crystal; space group; method; c-axis hole mass m_h,c [m_0]; hole effective mass along b [m_0]
C13H9BrF5N; Pc; r2SCAN+rVV10; 17; 22